Computed values

r2SCAN gives MgPt2P (Pnma) a plasma energy ħω_p of 2.83 eV, an RMS Fermi velocity of 4.82 ×10⁵ m/s, a product of electrical resistivity ρ and carrier mean free path λ of 32.3 ×10⁻¹⁶ Ω m², a minimum plasma energy ħω_p of 1.58 eV, a Drude plasma energy (maximum over directions) of 3.77 eV and a best-axis ρλ of 19.1 ×10⁻¹⁶ Ω m².

r2SCAN gives Sc3Ni2Ga7 (Cmmm) a plasma energy ħω_p of 4.21 eV, an RMS Fermi velocity of 5.04 ×10⁵ m/s, a product of electrical resistivity ρ and carrier mean free path λ of 15.0 ×10⁻¹⁶ Ω m², a minimum plasma energy ħω_p of 2.80 eV, a Drude plasma energy (maximum over directions) of 4.82 eV and a best-axis ρλ of 12.1 ×10⁻¹⁶ Ω m².